{"formula": "SiGe5N8", "sg": "R-3m", "xc": "TPSS", "hole conductivity effective mass (directional harmonic mean) [m0]": 0.756}
{"formula": "ditantalum silicide", "sg": "No. 140", "case": "(100) slab, 9.2 Å thick film", "xc": "PW91", "work function Φ [eV]": 3.92}
{"formula": "tantalum arsenide", "sg": "No. 109", "case": "(100) slab, 6.9 Å thick film", "xc": "GGA-PBEsol", "γ_surf [J/m^2]": 2.49}
{"formula": "ordered Ge1.5Sn0.5SiN4", "sg": "No. 6", "xc": "r²SCAN", "theoretical Eg [eV]": 2.69}
{"formula": "ordered Zr0.5Ti0.5PtSi", "sg": "No. 31", "xc": "GGA-PBE", "E_form [eV/atom]": -1.08}
{"formula": "CrB-type YbSi", "case": "(001) slab, 3.8 Å thick film", "xc": "GGA-PBEsol", "work function Φ [eV]": 2.98}
{"formula": "Ga2AlPAs2", "sg": "No. 156", "case": "selenium-on-arsenic substitution (next to 4 Ga), 1 in every 8 substituted", "xc": "GGA-PBEsol", "remark": "doubtful: it includes the strain energy of another functional's geometry", "ΔE_sub [eV]": 0.33}
{"formula": "LiPd", "sg": "No. 187", "xc": "rSCAN", "density of states N(E) averaged over approximately EF ± 0.4 eV [states/eV per atom]": 0.297}
{"formula": "ordered InP0.5As0.25Sb0.25", "sg": "No. 38", "xc": "LDA", "theoretical energy gap between occupied and unoccupied states [eV]": 0.185}
{"formula": "Mn2Co21B6", "sg": "No. 225", "case": "neutral manganese self-interstitial, pure-element reservoirs, 29-atom supercell", "xc": "GGA-PBEsol", "remark": "doubtful", "E_form [eV]": 1.09}
{"formula": "HgZn5Te6", "sg": "Cm", "xc": "Stillinger-Weber (force field)", "VRH shear modulus G [GPa]": 19.64, "E_Hill [GPa]": 52.29, "Voigt-Reuss-Hill Poisson ratio ν_VRH": 0.332, "speed of sound (longitudinal, polycrystalline) [km/s]": 3.566, "S-wave velocity of the polycrystalline material [km/s]": 1.790, "θD from elastic constants [K]": 194.1}
{"formula": "wurtzite MgTe", "sg": "P63mc", "case": "As substituting for Te, 1 in 18", "xc": "GGA-PBEsol", "remark": "doubtful", "total magnetic moment per cell [μB]": 0.259, "maximum atom-resolved spin moment [μB]": 0.058}
{"formula": "BiSbSe2Te", "sg": "R3m", "experiment": "BiSbSe2Te (phase not stated): band gap 0.3 eV (single crystal, approximate, bulk gap of topological insulator)", "xc": "HSE06@PBE", "theoretical Eg [eV]": 0.96}
{"formula": "Nb2VCN2", "sg": "No. 139", "case": "(001) slab, 6.7 Å thick film", "xc": "r²SCAN", "density of states N(E) averaged over approximately EF ± 0.2 eV [states/eV per atom]": 0.611}
{"formula": "ordered Si0.5Ge0.5", "sg": "No. 156", "case": "(11-20) slab, H-passivated thin film, t = 3.9 Å", "xc": "GGA-PBEsol", "CBM depth below vacuum [eV]": 2.91}
{"formula": "PdIrCo3", "sg": "No. 10", "xc": "GGA-PBE", "theoretical Eg [eV]": 0.00}
{"formula": "zincblende cadmium telluride", "case": "(110) slab, 6.9 Å thick film", "xc": "GGA-PBEsol", "γ_surf [J/m^2]": 0.29}
{"formula": "TaP", "sg": "P-6m2", "case": "(11-20) surface, 16.4 Å film", "xc": "GGA-PBEsol", "γ_surf [J/m^2]": 2.87}
{"formula": "MgIn2TiN4", "sg": "No. 187", "xc": "HSE06", "theoretical Eg [eV]": 1.30}
{"formula": "AlB2-type titanium diboride", "experiment": "a = 3.028 Å (hexagonal)", "xc": "r²SCAN", "a [Å]": 3.028, "lattice parameter c [Å]": 3.227}
{"formula": "CdMgSTe", "sg": "P3m1", "case": "(11-20) surface, 4.3 Å film", "xc": "HSE06@PBE", "theoretical Eg^dir [eV]": 3.595}
{"formula": "ordered Hf0.25Zr0.75C", "sg": "No. 65", "xc": "PET-MAD-S 1.6 (machine-learned potential)", "V/N [Å³/atom]": 13.0}
{"formula": "Rb2Cs2PCl", "sg": "No. 166", "case": "selenium-on-chlorine substitution, 1 in every 4 substituted", "xc": "GGA-PBEsol", "remark": "doubtful", "total magnetic moment per cell [μB]": 0.001, "maximum atom-resolved spin moment [μB]": 0.000}
{"formula": "cubic strontium chloride", "case": "neutral strontium vacancy, 24-atom simulation cell", "experiment": "undoped SrCl2 (Fm-3m): band gap 7.5 eV", "xc": "HSE06", "theoretical largest energy gap near the Fermi level [eV]": 5.999, "theoretical energy gap between occupied and unoccupied states [eV]": 0.000, "total magnetic moment per cell [μB]": 2, "maximum atom-resolved spin moment [μB]": 0.192}